The (102) facet of CdSnAsP in #24 was studied in r²SCAN, where its surface energy equals 0.64 J/m².

The (110) facet of C-type Pm2O3 was studied in r2SCAN+rVV10, where its surface energy equals 1.36 J/m².

Within r2SCAN+rVV10, the (0001) facet of MgAl2S4 in #164 is found to have a surface energy of 0.12 J/m².

The (133) facet of BaRh2Ga2 in #70 was studied in r²SCAN, where its surface energy equals 1.16 J/m².